[DD-PBE0 on HSE06 geometries] diamond cubic Si (Fd-3m), S–Te complex (SSi–TeSi), charge +1, spin 1/2, about Cs symmetry, nucleus: Te with 3 Si at 2.56 to 2.57 Å, part of the defect, 4.04 Å from the atom with the most spin (remark: probably depends on the cell's size; sensitive to the k-mesh; the isotropic part lacks core polarization): ¹²⁵Te isotropic hyperfine coupling constant A_iso = -700 MHz, anisotropic ¹²⁵Te hyperfine constant b (A∥ = a + 2b) = -5.56 MHz